DFT results

Compound, System, Method, Remark, Net Pt growth per cycle (200 °C) [atoms/nm²], Net Si growth per cycle (200 °C) [atoms/nm²], Net Pt growth per cycle (300 °C) [atoms/nm²], Net Si growth per cycle (300 °C) [atoms/nm²], Net Pt growth per cycle (400 °C) [atoms/nm²], Net Si growth per cycle (400 °C) [atoms/nm²]
PtSi growth on Si-terminated PtSi(011) (unit cell with b < a < c) by thermal ALD with sequential pulses of Pt(acac)2 and SiH2I2, "doses: 10 Pa for 2 s then 100 Pa for 10 s, with 5 s purges, acac: acetylacetonate", a mean-field microkinetic model on optB88-vdW//rev-vdW-DF2 (worse than guessing on published processes), "this model missed its lab check; the model has no sink for the precursor's carbon, so any that stays limits growth; saturation is unsure, as dense layers rebuild the surface; no growth of PtSi, with solid SiO2 favoured; that may be false, as this functional puts deposition too far uphill; not yet steady", 0.00, 0.00, 0.0084, 0.0084, 0.00, 0.00